| Compound | Symmetry | Case | Functional | Computed energy gap [eV] | experiment |
|---|---|---|---|---|---|
| LaTaO₄ | #36 | - | HSE06 | 4.97 | - |
| Al₆BiSbTe₄ | #123 | superlattice with a 1 + 1 repeat | SCAN | 0.00 | - |
| TiVB₂ | #26 | superlattice with a 2 + 2 repeat | SCAN+rVV10 | 0.00 | - |
| L10 NiPt | P4/mmm | - | r2SCAN | 0.00 | Pt0.5Ni0.5 (alloy, disordered fcc, Fm-3m): band gap 0 eV (a metal, no gap) |
| Zr2Ti2TeSSe6 | Pm | 2 + 2 superlattice | rev-vdW-DF2 | 0.00 | - |
| ordered ZnS₀.₅Se₀.₂₅Te₀.₂₅ | #115 | - | AM05 | 1.04 | - |
| AgCu | #65 | - | WC | 0.00 | - |
| Nb₂V₂CrMoAl₂ | #6 | superlattice with a 1 + 1 repeat | PBEsol | 0.00 | - |